First-principles data

Calculations on ordered Ba0.5Sr0.25Ca0.25 (space group P4mm) with HSE06 hybrid DFT yield a D(E) averaged from about 0.4 eV below to about 0.4 eV above E_F of 1.093 states/eV per atom.
With BLYP, we obtain for the Al3PAs2 (100) surface (space group I-4m2) (4.0-Å-thick slab) an electron affinity of 3.15 eV.
With r2SCAN meta-GGA, we obtain for the RuRh3Co2 (11-20) surface (space group P3m1) (7.9-Å-thick slab) a net magnetization of 0.89 μ_B/atom.
Calculations on phosphorus substituting for tellurium in TaWS2Te2 (space group P-6m2) (on 1 of 8 sublattice sites) with r²SCAN+D3(BJ) yield an a-axis length of 3.400 angstrom, a unit cell dimension c of 13.07 angstrom, a ⟨d⟩ from the doped site to its 3 NNs of 2.375 angstrom and a change in cell volume per atom of -1.487 %.